At the r²SCAN level, Al2Si2Tb (space group P-3m1) shows a phonon-limited resistivity at 300 K along the best direction in r2SCAN, with any correction for spin-orbit coupling of 10.86 μΩ cm.